Calculated properties

Q: What does rev-vdW-DF2 give for the band of the antisymmetric Ge-H stretch of GeH3 bonded to Ge (2 modes per cell) at the reacting site after the step GeH4(g) → GeH3* + H* (at the two atoms of one dimer (bare Si and bare Ge)) on otherwise H-terminated Si(001)-2×1 (simulation cell of 2.4 nm²) (remark: not checked against measurements; the product may have lower forms)?
A: The IR band intensity per simulation cell (electric field along the surface normal) is 14 km/mol.

Q: What does DFT (PBEsol) give for the band of the Si-O stretch of OH bonded to Hf and Si (mixed with the motion of the slab's own bonds; one mode per cell) at the reacting site before the step O-HfCl3* + N2H4 → O-HfCl2(NHNH2)* + HCl (earlier: HfCl4 binds at O-H and loses Cl as HCl) on α-cristobalite SiO2(101) with 4.9 single silanols per nm² (1.6 nm² cell) (remark: not checked against measurements; less sure, as it couples to atoms that were held; rough, from few k-points)?
A: The absolute IR intensity A per cell (E ∥ surface, both directions summed) is 320 km/mol.

Q: What does r2SCAN+rVV10 give for the band of the Zn-S stretch of SH bonded to Zn (2 modes per cell) on cubic (zinc-blende) ZnS(110) with H2S adsorbed two-thirds molecularly and one-third dissociatively as SH and H, at one molecule per surface Zn site (simulation cell of 1.2 nm²) (remark: not checked against measurements)?
A: The IR band intensity per simulation cell (electric field along the surface normal) is 6.5 km/mol.

Q: What does DFT (PBEsol) give for the band of the N-H stretch of hydrogen-bonded NH bonded to two Si (the higher in wavenumber of 2 such; one mode per cell) at the reacting site after the step N-H* + SiMe3Cl → N-SiMe2Cl* + CH4 on β-Si3N4(0001) with surface densities of 6.0 nm⁻² for NH2 and 6.0 nm⁻² for NH (simulation cell of 1.5 nm²) (remark: not checked against measurements; the product may have lower forms)?
A: The IR band intensity per simulation cell (electric field along the surface normal) is 31 km/mol.